Task: estimate the v2-sregTM result for V5Mn4Cu in P4/mmm.
Answer: DOS near EF (about ±0.2 eV) 0.545 states/eV per atom

Task: estimate the DFT-HSE06 result for Mn5Ni in P-62m.
Answer: DOS near EF (about ±0.2 eV) 0.643 states/eV per atom